First-principles data

According to an independent-particle absorption spectrum (r2SCAN+U+rVV10, shifted to HSE06's gap), ThTaMoO6 [Pna21] (gap: HSE06, wavelength: 589, thickness: 500) has a computed absorption onset offset E_onset − E_g of 0.12 eV, a real part of the complex refractive index at 589 nm of 2.34 and an optical birefringence at 589 nm of 0.093.

According to r²SCAN, AgAl₂₇Sn₁₄Te₁₄ [P1] (gap: own, wavelength: 1310, thickness: 500) has a computed absorption onset offset E_onset − E_g of 0.11 eV, a computed Kane parameter E_p for the transition across the lowest direct bandgap of 0.12 eV, a real part of the complex refractive index at 1310 nm of 3.71 and an optical birefringence at 1310 nm of 0.343.

According to an independent-particle absorption spectrum (r2SCAN, shifted to HSE06's gap), Ti16Ge8O47Te [P1] (gap: HSE06, wavelength: 589, thickness: 500) has a computed absorption onset offset E_onset − E_g of 0.11 eV, a real part of the complex refractive index at 589 nm of 1.78 and an optical birefringence at 589 nm of 0.042.

According to an independent-particle absorption spectrum (r2SCAN+rVV10, shifted to HSE06's gap), Li6MgTe4 [Cmcm] (gap: HSE06, wavelength: 589, thickness: 500) has a computed absorption onset offset E_onset − E_g of 0.51 eV, a real part of the complex refractive index at 589 nm of 2.31 and an optical birefringence at 589 nm of 0.030.

At the r2SCAN+U level, Tl₂Ba₅Mn₅(SO₄)₁₂ [P2] (gap: own, wavelength: 589, thickness: 500) shows a computed absorption onset offset E_onset − E_g of 1.23 eV, a computed Kane parameter E_p for the transition across the lowest direct bandgap of 0.00 eV, a real part of the complex refractive index at 589 nm of 1.74 and an optical birefringence at 589 nm of 0.035.

At the an independent-particle absorption spectrum (r2SCAN, shifted to HSE06's gap) level, KNd₂CuS₄ [Cmcm] (gap: HSE06, wavelength: 589, thickness: 500) (remark: 4f levels left out) shows a computed absorption onset offset E_onset − E_g of 0.54 eV, a real part of the complex refractive index at 589 nm of 2.56 and an optical birefringence at 589 nm of 0.189.

At the an independent-particle absorption spectrum (r2SCAN+U, shifted to HSE06's gap) level, Na₂Ca₆Mn₈Si₁₅H₃O₄₂(BO₃) [P1] (gap: HSE06, wavelength: 589, thickness: 500) shows a computed absorption onset offset E_onset − E_g of 0.88 eV, a real part of the complex refractive index at 589 nm of 1.72 and an optical birefringence at 589 nm of 0.034.

According to an independent-particle absorption spectrum (r2SCAN, shifted to HSE06's gap), KTl₃Cr₂V₂Cl₁₀F₂ [P1] (gap: HSE06, wavelength: 589, thickness: 500) has a computed absorption onset offset E_onset − E_g of 1.32 eV, a real part of the complex refractive index at 589 nm of 1.87 and an optical birefringence at 589 nm of 0.081.

At the r²SCAN level, K16PdTi15S40 [P1] (gap: own, wavelength: 589, thickness: 500) shows a computed absorption onset offset E_onset − E_g of 0.04 eV, a computed Kane parameter E_p for the transition across the lowest direct bandgap of 0.01 eV, a real part of the complex refractive index at 589 nm of 3.02 and an optical birefringence at 589 nm of 0.446.

According to an independent-particle absorption spectrum (r2SCAN, shifted to HSE06's gap), Sn₃V₄O₁₆ [C2/m] (gap: HSE06, wavelength: 589, thickness: 500) has a computed absorption onset offset E_onset − E_g of 0.20 eV, a real part of the complex refractive index at 589 nm of 2.05 and an optical birefringence at 589 nm of 0.078.

According to an independent-particle absorption spectrum (r2SCAN, shifted to HSE06's gap), Y₄HfNb₂O₁₂ [C2/m] (gap: HSE06, wavelength: 589, thickness: 500) has a computed absorption onset offset E_onset − E_g of 1.37 eV, a real part of the complex refractive index at 589 nm of 2.19 and an optical birefringence at 589 nm of 0.281.

At the an independent-particle absorption spectrum (r2SCAN, shifted to HSE06's gap) level, Ca₉CdO₁₀ [Cmmm] (gap: HSE06, wavelength: 589, thickness: 500) shows a computed absorption onset offset E_onset − E_g of 0.66 eV, a real part of the complex refractive index at 589 nm of 1.90 and an optical birefringence at 589 nm of 0.003.

At the an independent-particle absorption spectrum (r2SCAN+rVV10, shifted to HSE06's gap) level, Tl₄Y₇UCl₂₈ [P1] (gap: HSE06, wavelength: 589, thickness: 500) shows a computed absorption onset offset E_onset − E_g of 0.12 eV, a real part of the complex refractive index at 589 nm of 1.90 and an optical birefringence at 589 nm of 0.059.

At the r2SCAN+U level, Fe₈TiO₁₄ [R3] (gap: own, wavelength: 589, thickness: 500) shows a computed absorption onset offset E_onset − E_g of 0.18 eV, a computed Kane parameter E_p for the transition across the lowest direct bandgap of 0.03 eV, a real part of the complex refractive index at 589 nm of 2.82 and an optical birefringence at 589 nm of 0.174.

According to an independent-particle absorption spectrum (r2SCAN, shifted to HSE06's gap), LiCuP2N4 [I-4] (gap: HSE06, wavelength: 589, thickness: 500) has a computed absorption onset offset E_onset − E_g of 0.98 eV, a real part of the complex refractive index at 589 nm of 2.18 and an optical birefringence at 589 nm of 0.004.

According to an independent-particle absorption spectrum (r2SCAN, shifted to HSE06's gap), NdZnAsO [P4/nmm] (gap: HSE06, wavelength: 589, thickness: 500) (remark: 4f levels left out) has a computed absorption onset offset E_onset − E_g of 1.22 eV, a real part of the complex refractive index at 589 nm of 3.26 and an optical birefringence at 589 nm of 0.299.

According to an independent-particle absorption spectrum (r2SCAN, shifted to HSE06's gap), Ba₄SrH₄(CN₂)₃ [P4/mbm] (gap: HSE06, wavelength: 589, thickness: 500) has a computed absorption onset offset E_onset − E_g of 0.64 eV, a real part of the complex refractive index at 589 nm of 1.96 and an optical birefringence at 589 nm of 0.168.

According to an independent-particle absorption spectrum (r2SCAN, shifted to HSE06's gap), ordered BSe₀.₅S₀.₅ [R3m] (gap: HSE06, wavelength: 589, thickness: 500) has a computed absorption onset offset E_onset − E_g of 1.45 eV, a real part of the complex refractive index at 589 nm of 2.61 and an optical birefringence at 589 nm of 0.453.

At the an independent-particle absorption spectrum (r2SCAN, shifted to HSE06's gap) level, B₃AsP₂ [Cmc2₁] (gap: HSE06, wavelength: 589, thickness: 500) shows a computed absorption onset offset E_onset − E_g of 1.76 eV, a real part of the complex refractive index at 589 nm of 3.06 and an optical birefringence at 589 nm of 0.087.

According to an independent-particle absorption spectrum (r2SCAN, shifted to HSE06's gap), SrZnO2 [Pnma] (gap: HSE06, wavelength: 589, thickness: 500) has a computed absorption onset offset E_onset − E_g of 0.03 eV, a real part of the complex refractive index at 589 nm of 1.94 and an optical birefringence at 589 nm of 0.038.

At the an independent-particle absorption spectrum (r2SCAN, shifted to HSE06's gap) level, RuOsSi₄ [Cmce] (gap: HSE06, wavelength: 589, thickness: 500) shows a computed absorption onset offset E_onset − E_g of 0.74 eV, a real part of the complex refractive index at 589 nm of 5.00 and an optical birefringence at 589 nm of 0.159.

At the an independent-particle absorption spectrum (r2SCAN, shifted to HSE06's gap) level, LiPa3O8 [Pm-3m] (gap: HSE06, wavelength: 589, thickness: 500) shows a computed absorption onset offset E_onset − E_g of 0.70 eV, a real part of the complex refractive index at 589 nm of 2.28 and an optical birefringence at 589 nm of 0.000.

At the an independent-particle absorption spectrum (r2SCAN, shifted to HSE06's gap) level, NaLiO [P4/nmm] (gap: HSE06, wavelength: 589, thickness: 500) shows a computed absorption onset offset E_onset − E_g of 0.01 eV, a real part of the complex refractive index at 589 nm of 1.64 and an optical birefringence at 589 nm of 0.030.